Simulation summary

LaPt2Si [R-3m] by r²SCAN -> resistivity from phonons at 300 K (in the basal plane) 13.28 μΩ cm, resistivity from phonons at 300 K (along c) 46.44 μΩ cm, electron-phonon coupling constant λ 0.406, electrons' mean free path at 300 K 8.117 nm
Ta3ZrVN5 [P3m1], constrained to the Ta3NbVN5 lattice by GGA-PBEsol -> resistivity from phonons at 300 K (in the basal plane) 17.19 μΩ cm, resistivity from phonons at 300 K (along c) 108.5 μΩ cm, electron-phonon coupling constant λ 0.217, electrons' mean free path at 300 K 16.18 nm